Computed values

compound & symmetry & theory & cell volume per atom [Å3/atom] \\
\hline
ordered Mo$_{0.5}$W$_{0.5}$V$_2$ & F$\bar{4}$3m & HISS & 13.7 \\